formula; case; theory; remark; result
fluorinated bixbyite Y₂O₃(111) surface (3.1 bridging F/nm²); "Cl atom (in ClMoO2; bonded to Mo) of reacted MoO2Cl2 (split into ClMoO2 (on O and Y) and Cl (on Y)), coverage 0.52 per nm²"; r2SCAN ΔSCF on r2SCAN+rVV10 geometries; "its lab check passed, but had no case like this; other products may be lower"; BE(Cl 2p3/2) relative to E_vac of the surface prior to adsorption (single-line experimental calibration) 204.84 eV
(101)-oriented α-cristobalite SiO₂ with a single-silanol surface concentration of 4.9 × 10¹⁴ cm⁻²; "Cl atom (bonded to Ga; accepting 2 H bonds from O) of intact adsorbed GaMe2Cl, coverage 0.61 per nm²"; PBEsol ΔSCF on r2SCAN+rVV10 geometries; its lab check passed, but had no case like this; BE(Cl 2p3/2) relative to E_vac of the surface prior to adsorption (single-line experimental calibration) 204.32 eV
clean Co(0001); Cl atom (bonded to Ta) of intact adsorbed TaCl5, coverage 1.19 per nm²; r2SCAN ΔSCF on r2SCAN+rVV10 geometries; "its lab check passed, but had no case like this; a charge-transfer final state, so the main line may lie higher"; Cl 2p3/2 binding energy (referenced to the Fermi level, calibrated to one measured line) 197.78 eV
fluorinated β-Ga₂O₃(010), 2.9/nm² terminal F and 8.7/nm² bridging F; Cl atom (bonded to 2 Ga of the surface) of reacted HfCl4 (split into Cl3Hf (on F and Ga) and Cl (on Ga)), coverage 0.73 per nm²; PBEsol ΔSCF on r2SCAN+rVV10 geometries; "its lab check passed, but had no case like this; the surface is metastable, as it has a lower form; other products may be lower"; BE(Cl 2p3/2) relative to E_vac of the surface prior to adsorption (single-line experimental calibration) 205.94 eV
clean (001) face of TiSi₂ in the C54 structure; "Cl atom (bonded to Mo, and to Ti of the surface; one of 3 alike) of intact adsorbed MoOCl4, coverage 0.64 per nm²"; PBEsol ΔSCF on r2SCAN+rVV10 geometries; "its lab check passed, but had no case like this; the thin slab distorts; the surface is metastable, as it has a lower form; partly dissociated, with a bond stretched by over 18%; at best metastable, as a reacted form is lower"; Cl 2p3/2 binding energy (referenced to the Fermi level, calibrated to one measured line) 198.62 eV
hydroxylated monoclinic HfO2(-111), with 2.3 terminal OH and 2.3 bridging OH per nm²; "Cl atom (bonded to W; accepting an H bond from O; one of 2 alike) of intact adsorbed WCl6, coverage 0.76 per nm²"; PBEsol ΔSCF on r2SCAN+rVV10 geometries; "its lab check passed, but had no case like this; at best metastable, as a reacted form is lower; a bond of the surface opens; less sure, as electrons probably drifted into a level that the hole pulls down"; BE(Cl 2p3/2) relative to E_vac of the surface prior to adsorption (single-line experimental calibration) 204.13 eV
hydroxylated cubic bixbyite In₂O₃(111) (3.4 bridging OH/nm²); "Cl atom (in AlCl2; bonded to Al; accepting an H bond from O) of the adsorbed product of the step O-H* + AlCl3 → O-AlCl2* + HCl, coverage 0.56 per nm²"; r2SCAN ΔSCF on r2SCAN+rVV10 geometries; "its lab check passed, but had no case like this; the product may have lower forms"; BE(Cl 2p3/2) relative to E_vac of the surface prior to adsorption (single-line experimental calibration) 203.65 eV
NH₂/NH-terminated β-Si₃N₄(101̄0) with 4.5 NH₂ nm⁻² and 4.5 NH nm⁻²; "Cl atom (bonded to B; accepting 2 H bonds from N; one of 3 alike) of intact adsorbed BCl3, coverage 0.76 per nm²"; HSE06 ΔSCF on r2SCAN+rVV10 geometries; its lab check passed, but had no case like this; BE(Cl 2p3/2) relative to E_vac of the surface prior to adsorption (single-line experimental calibration) 203.61 eV
clean m-ZrO₂(1̄11); "Cl atom (in Cl3Ti; bonded to Ti, and to 2 Zr of the surface) of the adsorbed product of the step TiCl3* → TiCl2* + Cl* (earlier: TiCl4 dissociates at its bond to Cl), coverage 0.75 per nm²"; PBEsol ΔSCF on r2SCAN+rVV10 geometries; "its lab check passed, but had no case like this; the product may have lower forms"; BE(Cl 2p3/2) relative to E_vac of the surface prior to adsorption (single-line experimental calibration) 203.56 eV
(111) face of TiN with NH filling all positions of the missing next nitrogen layer; "Cl atom (in ClF, which has no bond to the surface; bonded to F; accepting 2 H bonds from N) of reacted ClF3 (split into ClF2 (on Ti) and F (on Ti)), coverage 1.08 per nm²"; PBEsol ΔSCF on r2SCAN+rVV10 geometries; "its lab check passed, but had no case like this; an idealized termination; other products may be lower; a charge-transfer final state, so the main line may lie higher"; Cl 2p3/2 binding energy (referenced to the Fermi level, calibrated to one measured line) 198.96 eV
bare cubic TaN(100), distorted; Cl atom (bonded to Ta of the surface) of adsorbed atomic Cl, coverage 0.65 per nm²; PBEsol ΔSCF on r2SCAN+rVV10 geometries; "its lab check passed, but had no case like this; the thin slab distorts; the surface is metastable, as it has a lower form; the slab is probably too thin, so it may be 0.4 eV off"; Cl 2p3/2 binding energy (referenced to the Fermi level, calibrated to one measured line) 198.43 eV
zinc-blende ZnS(110) with one H₂S per outermost Zn, two thirds intact and one third as SH + H; "Cl atom (in Cl4Hf; bonded to Hf; Cl-Hf 2.37 Å) of reacted HfCl4 (turned into Cl4H2HfS (with H2S from the slab, on S and Zn)), coverage 0.82 per nm²"; PBEsol ΔSCF on r2SCAN+rVV10 geometries; "its lab check passed, but had no case like this; the surface is metastable, as it has a lower form; other products may be lower"; BE(Cl 2p3/2) relative to E_vac of the surface prior to adsorption (single-line experimental calibration) 203.86 eV
W(110), with half a layer of O in threefold hollows (2×1); "Cl atom (in Cl3Hf; bonded to Hf, and to 2 W of the surface) of the adsorbed product of the step HfCl4 → HfCl3* + Cl*, coverage 0.88 per nm²"; r2SCAN ΔSCF on r2SCAN+rVV10 geometries; "its lab check passed, but had no case like this; the product may have lower forms"; Cl 2p3/2 binding energy (referenced to the Fermi level, calibrated to one measured line) 198.96 eV
bare MgO(100); Cl atom (bonded to Ta) of intact adsorbed TaCl5, coverage 0.71 per nm²; HSE06 ΔSCF on r2SCAN+rVV10 geometries; "its lab check passed, but had no case like this; a bond of the surface opens"; BE(Cl 2p3/2) relative to E_vac of the surface prior to adsorption (single-line experimental calibration) 202.94 eV